## tetragonal LaNiRhSbP (P4/nmm, no. 129)
DFT-r2SCAN results
3p orbital population per P atom (occupied states): 3.6
DOS-weighted average of E − E$_{F}$ over occupied P 3p states: -4.20 eV

## monoclinic NaFeCl$_{5}$ (C2/c, no. 15)
DFT-HSE06 results
maximum absolute local magnetic moment on Fe (atomic-sphere integration): 3.64 μ_B

## orthorhombic LiMgAsO$_{4}$ (Cmcm, no. 63)
r2SCAN + SOC results
spin-splitting energy ΔE (VB): 0.00 meV
spin-splitting coefficient α$_{VB}$: 0.00 eV Å
CB spin splitting: 0.00 meV
CB spin-splitting coefficient α: 0.00 eV Å

## tetragonal FeNi$_{2}$Rh (I4/mmm, no. 139)
DFT-r2SCAN results
CIELAB lightness L*: 85
a* coordinate in CIELAB color space: 1
CIE b*: -1
CIELAB chroma: 1

## monoclinic Ba$_{2}$AcNpO$_{6}$ (P2$_{1}$/c, no. 14)
r2SCAN+U results
enthalpy of formation: -3.37 eV atom⁻¹

## cubic Nb$_{6}$FePt (Pm$\bar{3}$, no. 200)
DFT-r2SCAN results
remark: metallic, and in good metals electrons carry most of the heat
Pugh's ductility index (B/G): 2.11
compressional wave velocity: 5.70 km s⁻¹
transverse wave speed c$_{T}$: 3.07 km s⁻¹
v$_{m}$: 3.43 km s⁻¹
θ$_{Debye}$: 397 K
κ$_{min}$: 1.0 W/mK

## orthorhombic Pd$_{2}$RhGe (Fmmm, no. 69)
DFT-r2SCAN results
partial DOS of Pd 4d states at E$_{F}$ per eV and Pd atom: 0.42
partial DOS of Rh 4d states at E$_{F}$ per eV and Rh atom: 1.12
partial DOS of Ge 4s states at E$_{F}$ per eV and Ge atom: 0.089
partial DOS of Ge 4p states at E$_{F}$ per eV and Ge atom: 0.18

## tetragonal La$_{2}$YGaC (P4/mmm, no. 123)
DFT-r2SCAN results
interband imaginary permittivity ε″ at 3 eV: 11
interband imaginary permittivity ε″ at 5 eV: 6.7

## C10H20N4O3 (P-1)
r2SCAN+rVV10 results
m$_{e}$* at 14° from b: 0.92 m0
electron m* at 16° relative to the a–b plane normal: 1.4 m0
conduction-band effective mass 14° off the bc-plane normal: 1.8 m0

## MgNiPuO6 (C2/c, monoclinic)
r2SCAN+U results
mean Bader atomic volume of magnesium: 4.9 Å³
mean Bader atomic volume of nickel: 7.5 Å³
mean Bader atomic volume of plutonium: 12.8 Å³
mean Bader atomic volume of oxygen: 12.7 Å³

## orthorhombic MgNiGa (Imma, no. 74)
DFT-r2SCAN results
B$_{0}$: 111 GPa

## orthorhombic H$_{2}$SeO$_{3}$ (P2$_{1}$2$_{1}$2$_{1}$, no. 19)
r2SCAN+rVV10 results
avg. Bader charge (H): 0.65 e
avg. Bader charge (Se): 2.13 e
avg. Bader charge (O): -1.14 e

## monoclinic C$_{2}$H$_{3}$ClCu$_{2}$N$_{4}$S (C2/c, no. 15)
r2SCAN+rVV10 shifted to the HSE06 gap results
refractive index extrapolated to infinite wavelength: 1.92
clamped-ion dielectric permittivity ε(∞): 3.68
589 nm refractive index: 1.98
long-wavelength birefringence: 0.200
birefringence at 589 nm: 0.225
ν$_{d}$: 19

## trigonal Sr$_{3}$NiOs$_{2}$O$_{9}$ (P$\bar{3}$m1, no. 164)
r2SCAN+U results
calculated bandgap energy: 1.15 eV

## orthorhombic Ca$_{2}$BN$_{2}$F (Pnma, no. 62)
DFT-r2SCAN results
electric field gradient V$_{zz}$ at B: -3.48 ×10²¹ V/m²
asymmetry parameter of the electric field gradient at B: 0.01
B quadrupolar coupling constant C$_{Q}$ (absolute value): 3.42 MHz
frequency of the uppermost B NQR line: 1.71 MHz
electric field gradient V$_{zz}$ at F: 0.60 ×10²¹ V/m²
asymmetry parameter of the electric field gradient at F: 0.51

## tetragonal CuAl$_{3}$As$_{2}$Se$_{2}$ (P$\bar{4}$m2, no. 115)
DFT-r2SCAN results
B$_{0}$: 74 GPa

## CsFe(SO4)2 (P-3)
r2SCAN+U results
B$_{0}$: 29 GPa

## ScAlTe3 (Ama2)
r2SCAN+rVV10 shifted to the HSE06 gap results
refractive index extrapolated to infinite wavelength: 2.81
clamped-ion dielectric permittivity ε(∞): 7.91
589 nm refractive index: 3.41
long-wavelength birefringence: 0.223
birefringence at 589 nm: 0.493
absorption threshold for vertical transitions at α = 1 μm⁻¹: 1.62 eV

## C7H14ClNO6 (P-1)
r2SCAN+rVV10 results
minimum hydrogen–oxygen bond distance d$_{min}$: 0.97 Å
minimum hydrogen–nitrogen bond distance d$_{min}$: 1.06 Å
minimum carbon–hydrogen bond distance d$_{min}$: 1.09 Å
minimum carbon–oxygen bond distance d$_{min}$: 1.20 Å
minimum carbon–nitrogen bond distance d$_{min}$: 1.48 Å
minimum hydrogen–chlorine bond distance d$_{min}$: 2.02 Å

## La2AuO2 (I4/mmm)
DFT-r2SCAN results
CIELAB lightness L*: 46
a* coordinate in CIELAB color space: 3
CIE b*: -8
CIELAB chroma: 9

## rhombohedral NiTi(PO$_{4}$)$_{2}$ (R3, no. 146)
r2SCAN+U results
net spin moment: 0.00 μB/atom

## monoclinic Tl$_{2}$Sc$_{2}$SnS$_{6}$ (C2/m, no. 12)
r2SCAN+rVV10 shifted to the HSE06 gap results
calculated absorption threshold measured from the band-gap energy: 0.91 eV
absorption threshold for vertical transitions at α = 10 μm⁻¹: 2.70 eV
direct optical absorption coefficient α at λ = 589 nm: 0.97 per μm
η$_{max}$ of an ideal 0.5 μm thick solar cell (direct transitions only): 12.3 %

## tetragonal Mg$_{2}$Co$_{2}$Ga (P4/mbm, no. 127)
DFT-r2SCAN results
Drude plasma energy ħΩ_p: 0.54 eV
root-mean-square Fermi velocity: 1.99 ×10⁵ m/s
bulk resistivity × electron mean free path: 423 ×10⁻¹⁶ Ω m²
minimum plasma frequency: 0.54 eV
maximum plasma frequency: 0.55 eV
product of bulk resistivity and mean free path (ρ$_{0λ}$) along the optimal axis: 359 ×10⁻¹⁶ Ω m²

## Zr3FeC (Cmcm)
DFT-r2SCAN results
mean atomic spin moment of iron including its induced spin density: 1.97 μ_B